Computed values

AlFe2CrC (P4/mmm), Fe-site Mn (Mn_{Fe}), 1 in 12 by r²SCAN -> electronic DOS in a window of about ±0.4 eV centered on the Fermi energy 0.654 states/eV per atom, spin polarization P close to the Fermi level -33.54 %, total spin moment per cell 36.36 Bohr magnetons, maximum site-projected spin moment 2.816 Bohr magnetons
MnNb3S6 (P6322), Mn-site Cd (Cd_{Mn}), 1 in 4 by GGA-PBEsol -> electronic DOS in a window of about ±0.4 eV centered on the Fermi energy 0.356 states/eV per atom, spin polarization P close to the Fermi level 39.84 %, total spin moment per cell 11.57 Bohr magnetons, maximum site-projected spin moment 3.594 Bohr magnetons
rock-salt indium phosphide by BLYP -> electronic DOS in a window of about ±0.4 eV centered on the Fermi energy 0.534 states/eV per atom
Y3Li5 (Amm2) by r²SCAN-L -> electronic DOS in a window of about ±0.4 eV centered on the Fermi energy 1.034 states/eV per atom
InAuNb (P63/mmc) by LDA -> electronic DOS in a window of about ±0.4 eV centered on the Fermi energy 0.921 states/eV per atom
Ta4W3Ir (Pmmm), Zr substituting for Ta (next to 2 Ir and 6 W), 1 in 16 by GGA-PBEsol -> electronic DOS in a window of about ±0.4 eV centered on the Fermi energy 0.535 states/eV per atom
CoFe3Nb2 (R-3m), Fe-site Ni (Ni_{Fe}), 1 in 12 by HISS (remark: doubtful: the cell isn't fully relaxed) -> electronic DOS in a window of about ±0.4 eV centered on the Fermi energy 0.443 states/eV per atom, spin polarization P close to the Fermi level 39.18 %, total spin moment per cell 41.14 Bohr magnetons, maximum site-projected spin moment 3.438 Bohr magnetons
La2PdRh (Pm) by GAM (remark: doubtful: it relaxed to a cell whose proportions differ from the given one's by over 8%) -> electronic DOS in a window of about ±0.4 eV centered on the Fermi energy 0.860 states/eV per atom